First-principles data

* amorphous HfO2 with 6.7×10¹⁴ OH/cm², reaction OH* + PhSH → SPh* + H2O (PhSH = benzenethiol), 1.19 nm² cell, gas at 10 Pa: transition-state theory on rev-vdW-DF2//r2SCAN+rVV10 (remark: this method missed its lab check on sticking probabilities; an approximate top, which may be no true saddle; one patch of a glass that a learned potential made; with estimated vibrations) log10 of the surface reaction rate constant relative to the adsorbed state, k in s⁻¹, T = 250 °C 11.8